Computed values

crystal, space group, case, theory, result
MgPd5Te, P4/mmm, "Cl substituting for Te, 1 in 4", DFT-HSE06, N(E) within ~0.4 eV of EF 0.229 states/eV per atom
Pt3Al, #221, "titanium replacing platinum (Ti_Pt), 4.17% Ti", DFT-r2SCAN, N(E) within ~0.4 eV of EF 0.442 states/eV per atom
Mg6LaIn2, P4/mmm, -, DFT-r2SCAN, N(E) within ~0.4 eV of EF 0.373 states/eV per atom
TaFePt14, #123, "neutral platinum monovacancy (V_Pt) (site 3 of 5), 32-atom cell", DFT-r2SCAN, N(E) within ~0.4 eV of EF 0.987 states/eV per atom; spin polarization near EF -5.15 %; highest spin moment of any atom 3.580 μB